Computed values

With PBEsol, we obtain for polar orthorhombic (Pca21) HfO2 with Gd on 6.25% of the cation sites and compensating vacancies on 1.56% of the O sites ((111) film at -3% biaxial strain, one quasi-random Hf30Gd2O63 cell) (remark: not checked against measurements) a lattice constant a of 5.175 Å, a lattice constant b of 4.988 Å and a lattice constant c of 5.044 Å.

Calculations on a rocksalt (RS) AlN supercell with 6.25 substitutional Zn atoms per 100 cation sites and 2.08 compensating vacancies per 100 N sites (fully relaxed Al45Zn3N47 supercell, one special quasi-random structure) with LDA (remark: not checked against measurements) yield a lattice constant a of 4.030 Å.